- amorphous oxide of In and Ga in the atomic ratio 1:5, O atom (bonded to 1 In and 2 Ga at 1.80 to 2.34 Å), defect-free, quenched sample 3: HSE06 on r2SCAN geometries (remark: such values missed their lab check; a learned potential made the glass) quadrupole coupling C_Q of ¹⁷O 6.41 MHz
- amorphous Ga-Zn oxide (Ga:Zn = 5:1), O atom (bonded to 3 Ga; 3.92 Å from the defect) at interstitial H (charge -1; as a hydroxyl; nearest metals Ga at 2.4 Å, Ga at 2.6 Å, Zn at 2.6 Å, Ga at 2.7 Å and Zn at 2.9 Å): HSE06 on r2SCAN geometries (remark: such values missed their lab check; a learned potential made the glass; metals trap two of the electrons; includes a lasting rearrangement of the glass; the sign means little, as η is near 1) quadrupole coupling C_Q of ¹⁷O 5.51 MHz